DFT results

1. fluorinated monoclinic HfO2(-111), with 18.3 F per nm², top Hf atom (originally bonded to 6 F; already out on the surface, 6.3 Å from its lattice site) carrying 2 CH3CN, in a rebuilt form of the surface, 1.31 nm² cell: r2SCAN+rVV10 (remark: the surface has many rebuilt forms, and lower ones may exist; the surface is metastable, as it has a lower form) q$_{Bader}$(Hf) 2.87 e, total Bader charge of the ligands 0.20 e, outward displacement Δz of the hafnium atom -0.05 Å, length of the shortest bond between Hf and a surface atom 2.14 Å, no. of Hf-surface bonds left 3
2. Hf_Mo with adjacent adsorbed H in monolayer 2H-MoSe$_{2}$ without substrate: HSE06 (remark: the same atoms are lower as another defect; such sites, shapes and spins missed their lab check) net Bader charge of Hf in the 0 charge state 1.85 e, nearest-neighbor H–Se distance in charge state 0 1.57 Å, net Bader charge of H in the 0 charge state -0.09 e, net magnetic moment from spin at q = -1 0.0 μ_B, nearest-neighbor Hf–H distance in charge state -1 2.04 Å, net Bader charge of Hf in the -1 charge state 1.83 e
3. Mg$_{3}$CdTe$_{4}$ in P-43m, hafnium dopant on a magnesium site (Hf$_{\mathrm{Mg}}$), alloy with ordered site occupancies: r2SCAN+rVV10 (remark: this charge state isn't settled) hafnium Bader net charge at a total defect charge of 0 1.74 e